The complex formed by a nitrogen-on-oxygen substitution and a vacancy on the aluminum sublattice (N(O)–V(Al)) in sapphire (Al2O3) (charge -1, spin 1/2, about C1 symmetry, nucleus: Al with 5 O at 1.82 to 2.02 Å and 1 N at 2.00 Å, 2.0 Å from the atom with the most spin) was studied in HSE06 (remark: the isotropic part lacks core polarization), where its smallest-magnitude principal value of the ²⁷Al hyperfine tensor equals -18.7 MHz, its principal ²⁷Al hyperfine coupling of second-largest magnitude equals -22.6 MHz and its principal ²⁷Al hyperfine coupling of largest magnitude equals -23.5 MHz.
Within HSE06, a nitrogen interstitial (N(i)) in AlN (charge 0, spin 1/2, about Cs symmetry, nucleus: Al with 4 N at 1.83 to 1.88 Å, 1.83 Å from the atom with the most spin) (remark: the isotropic part lacks core polarization) is found to have a smallest-magnitude principal value of the ²⁷Al hyperfine tensor of -22.7 MHz, a principal ²⁷Al hyperfine coupling of second-largest magnitude of -24.4 MHz and a principal ²⁷Al hyperfine coupling of largest magnitude of -24.5 MHz.